Simulation summary

Calculations on InAl7Sb8 (space group C2, no. 5) with HSE06 with spin-orbit coupling yield a narrowing of HSE06's band gap by spin-orbit coupling of 0.22 eV.
With G₀W₀@r2SCAN, we obtain for TiSnMoO7 (space group P21/c, no. 14) a theoretical band gap by G0W0 of 3.02 eV.